Calculated properties

orthorhombic CsI5 (Cmcm), (112) slab / r2SCAN+rVV10 / surface energy σ 0.2 J/m2
orthorhombic Y2Ni4Ga3 (Cmce), (131) slab, non-spin-polarized / r2SCAN / surface energy σ 1.5 J/m2
hexagonal Ni2ZrGe (P6_3/mmc), (20-23) slab / r2SCAN / surface energy σ 2.1 J/m2
hexagonal VAs (P6_3/mmc), (021) slab / r2SCAN+rVV10 / surface energy σ 1.6 J/m2
orthorhombic YCo3 (Cmcm), (110) slab / r2SCAN / surface energy σ 1.6 J/m2
Fe6Ga5 (C2/m), (20-1) surface / r2SCAN / surface energy σ 1.7 J/m2
Cu2MoO4 (Fddd), (113) surface / r2SCAN+U (remark: perhaps lowered by a distortion) / surface energy σ 0.2 J/m2
tetragonal Zr2TaGe2 (P4/mbm), (211) slab / r2SCAN+rVV10 / surface energy σ 2.2 J/m2
Sc5Ir4Si10 (P4/mbm), (110) surface, another cut / r2SCAN / surface energy σ 1.6 J/m2
monoclinic Ag2CO3, (100) slab / r2SCAN / surface energy σ 0.3 J/m2
monoclinic ZrAl31Bi16Sb16 (C2), (30-1) slab / r2SCAN+rVV10 / surface energy σ 0.6 J/m2
Mn5Ga2Al (I4/mmm), (100) surface / r2SCAN / surface energy σ 1.5 J/m2
Sc3IrO6 (R-3), (11-23) surface / r2SCAN (remark: may be polar) / surface energy σ 1.6 J/m2
cubic Cu3AlS4 (P-43m), (110) slab / r2SCAN / surface energy σ 0.6 J/m2
trigonal TbCrTeO6 (P-31c), (11-24) slab / r2SCAN+U / surface energy σ 1.4 J/m2
Zr6FeGa2 (P-62m), (11-21) surface / r2SCAN / surface energy σ 1.7 J/m2